Computed values

formula; symmetry; system; functional; result
HgCr2S4; I41/amd; -; PBEsol; "lattice parameter along the a axis 7.189 Å; c 10.16 Å"
Co2Fe; -; slab model of the (0001) surface, roughly 12 Å in thickness, a {111} face of the cubic parent, outermost cobalt substituted with platinum; PBEsol; "density of states within about 0.2 eV of the Fermi energy 0.762 states/eV per atom; DOS spin polarization near EF -54.09 %; maximum local spin moment 2.730 μB"
tetragonal CaLi2SiO4; I-42m; neutral antisite Ca on the Li sublattice (CaLi), supercell size: 32 atoms, reference: pure elements; SevenNet-l3i5+D3(BJ) (machine-learned potential); defect formation enthalpy ΔHf 2.17 eV
trigonal Bi2Mg2Ca; P-3m1; (0001) facet, thickness t = 15.2 Å; PBEsol; ionisation energy 3.80 eV
rhombohedral AlScSb2; R3m; neutral antisite Al on the Sb sublattice (AlSb) (next to 3 Al and 1 Sc), periodic cell with 28 atoms; HSEsol; "calculated maximum gap around the Fermi energy 0.967 eV; calculated energy gap between occupied and unoccupied states 0.967 eV"
ordered W0.5Mo0.5Se2; -; two-dimensional (2D) nanosheet; PBE; CBM depth below vacuum 3.62 eV
CO2; P3221; (0001) surface, 6.1 Å film; PBEsol; E_surf -0.72 J/m2
trigonal Ge2Sb2Se5; P-3m1; two-dimensional (2D) nanosheet, number of layers: 1; r²SCAN; ionisation energy 5.28 eV